First-principles data

DFT-r2SCAN predicts that SrCa2RhO5 (Immm) has a calculated E_g of 0.32 eV.